Computed values

When Si2Cl6 adsorbed on a full inhibitor layer of aniline (bound by aniline → C6H6N* + ½ H2; 2.0 per nm²) on bare W(110) (1.48 nm² cell, gas at 10 Pa) is calculated with transition-state theory on optB88-vdW//r²SCAN+rVV10 (remark: not checked against measurements; with estimated vibrations), the lg θeq for molecular adsorption at 400 °C, with no reactions considered is 0.0. We ran PBEsol ΔSCF on r²SCAN+rVV10 geometries on a C atom (in a molecule with no bond to the surface; bonded to O and 2 C; one of 2 alike) of intact adsorbed 2,2,6,6-tetramethyl-3,5-heptanedione (enol) on SiO2(101) (α-cristobalite, single SiOH: 4.9 nm⁻²) (at a coverage of 0.61/nm²) (remark: not checked against measurements) and found that its core-level C 1s binding-energy shift (relative to C bonded to O and 2 C in gaseous Hthd, 1.32, 1.37 and 1.51 Å from its heavy neighbours) is 0.45 eV. When the gas-phase dissociative electron attachment e⁻ + EtOH → CH2CH2OH⁻ + H (parent molecule: ethanol) is calculated with PBE0-D3(BJ)//ωB97X-D3(BJ) (remark: not checked against measurements), the thermodynamic threshold (T = 0 K) is 3.66 eV. We ran PBE0-D3(BJ)//ωB97X-D3(BJ) on the gas-phase silylation Cu(iPr-amd) + SiH4 → Cu(SiH3) + HiPr-amd (HiPr-amd: N,N'-diisopropylacetamidine, iPr-amd: N,N'-diisopropylacetamidinate) (remark: not checked against measurements; the saddle lies below the separated products) and found that its enthalpy of the singlet transition state relative to the separated reactants at 298 K is -30.4 kJ mol⁻¹. When orthorhombic ZrAu4 in No. 62 (structure optimized with r2SCAN, axes chosen so that c > a > b) is calculated with LAK, the (ρ₀λ)_a, constant mean free path is 24.9 ×10⁻¹⁶ Ω m², the ρ₀λ product along b (constant mean free path approximation) is 17.2 ×10⁻¹⁶ Ω m², the resistivity–mean free path product for transport along c, constant-λ approximation is 22.8 ×10⁻¹⁶ Ω m² and the ρ·λ (constant-MFP model, with ρ taken as 3/Tr σ) is 21.1 ×10⁻¹⁶ Ω m². When gaseous GeMe3(acac)⁻ (doublet, anion of: (acetylacetonato)trimethylgermane) is calculated with ωB97X-D3(BJ) (remark: the ion is at best metastable), the smallest ∠(C–Ge–O) is 82 deg, the maximum C–Ge–O valence angle is 175 deg and the oxygen–germanium–oxygen angle is 87 deg. When a random atom in amorphous InGaZnO4 (cooled at 270 K/ps) (defect-free) is calculated with LAK ΔSCF on r²SCAN geometries (remark: not checked against measurements; a learned potential made the glass), the ΔEB(Ga 2p) relative to the Ga average in the defect-free film (mean of 16 sites) is 0.07 eV, the lowest Ga 2p core-level shift among 16 sites, relative to the mean Ga 2p binding energy of the defect-free film is -0.37 eV, the XPS binding-energy shift of Ga 2p from the gallium average in the defect-free film (highest value among 16 sites) is 0.61 eV, the 1σ scatter in ΔEB(Ga 2p) over 16 sites is 0.24 eV, the average Ga 2p binding energy shift of the 10 Ga atoms coordinated by 4 O, with respect to the Ga average in the defect-free film is 0.12 eV and the average Ga 2p binding energy shift of the 6 Ga atoms coordinated by 5 O, with respect to the Ga average in the defect-free film is -0.01 eV. When orthorhombic Sr2PbGe2 in No. 65 (relaxed using the r2SCAN functional, a the shortest axis and b the longest) is calculated with PBEsol + Boltzmann transport with a constant mean free path (remark: the same calculation in r2SCAN missed its lab check), the effective carrier density derived from the magnitude of the averaged Hall coefficient at 295 K is 2.61 ×10²² cm⁻³ and the Hall mobility per nanometre of carrier mean free path (T = 295 K) is 1.10 cm²/(V s). We ran DFT-r2SCAN on oxygen vacancy near the SiO2/Si(001) interface (d = 3.1 Å into a-SiO2 from interface 2, 2 Si nearest neighbors, EF − EV(Si) = 0, O2-molecule chemical potential) (remark: one site in one model; the defect moves or rebonds away from this site; not checked against measurements) and found that its formation energy of the -1 charge state is 8.09 eV. We ran B3LYP-D4/C-PCM on the Si-Si bond oxidation step with HO2⁻(aq) for SiH2-Si on a (100)-like edge of a ten-atom cage cluster cut from bulk Si and terminated with H (1 M etchant, +3 explicit H2O, multi-step oxidation) (remark: this method missed its lab check) and found that its G(top) − G(bottom) at 25 °C for the two points that set the ωB97M-V barrier is 57.6 kJ mol⁻¹. We ran B2GP-PLYP-D3(BJ)//ωB97X-D3(BJ) on the gas-phase dissociative electron attachment e⁻ + Pt(CO)2(SMe2) → Pt(CO)2⁻ + Me2S (remark: not checked against measurements) and found that its thermodynamic threshold (T = 0 K) is -0.03 eV. When SiH3(NEt2) adsorbed on hydroxylated monoclinic ZrO2(-111), with 4.5 bridging OH per nm² (coverage 0.75 × 10¹⁴ cm⁻², molecular state) is calculated with rev-vdW-DF2//r²SCAN+rVV10 (remark: not checked against measurements; a bond of the surface opens), the adsorption energy, defined as E(adsorbate/surface) − E(surface) − E(free adsorbate) is -1.48 eV. When the ligand transfer F* + AlCl(CH3)2 → Cl* + AlF(CH3)2, which hands Cl to a top Ga atom (originally bonded to 3 F and 2 O; already with 2 Cl in place of as many F) on fluorinated β-Ga2O3(010), with 11.6 F per nm² (1.37 nm² cell) is calculated with transition-state theory on rev-vdW-DF2//r²SCAN+rVV10 (remark: r2SCAN+rVV10 missed its lab check on barriers; a higher saddle may lie on the way; the products lie above the transition state; the surface is metastable, as it has a lower form), the log10 of the unimolecular rate constant in s⁻¹ at 150 °C, adsorbed state to transition state is 2.8, the log10 of the unimolecular rate constant in s⁻¹ at 250 °C, adsorbed state to transition state is 4.6 and the log10 of the unimolecular rate constant in s⁻¹ at 350 °C, adsorbed state to transition state is 5.7. We ran optB88-vdW//rev-vdW-DF2 on SiBrCl3 on the Si-terminated (110) surface of Mo5Si3 (remark: the same calculation in rev-vdW-DF2 missed its lab check on binding energies) and found that its G_ads (harmonic), 10 Pa, 200 °C is 0.71 eV, its G_ads (harmonic), 10 Pa, 300 °C is 0.95 eV and its G_ads (harmonic), 10 Pa, 400 °C is 1.20 eV. When sodium- and scandium-codoped wurtzite ZnO, with 4.17% and 4.17% of cation sites occupied, respectively (no applied stress, one SQS realization with cell contents Zn44Na2Sc2O48) is calculated with r²SCAN+rVV10, the mean Z*⊥(O), perpendicular to c is -2.08 e and the mean transverse (Born) effective charge Z*T of O for displacement and polarization along c is -2.13 e. When electron-impact cracking of PF2Cl gas to PFCl⁺ + F + 2e⁻ is calculated with r²SCAN-D4//ωB97X-D3(BJ) (remark: not checked against measurements), the thermodynamic threshold (T = 0 K) is 14.04 eV.